Crystal & Space group & Theory & Remark & Excess enthalpy over a mechanical mixture of I-42m In3GaTe4 and I-42m Al3GaTe4 [meV atom⁻¹] \\
\hline
orthorhombic Al2GaInTe4 & #23 & HSE & doubtful: it includes the strain energy of another functional's geometry & -48.99 \\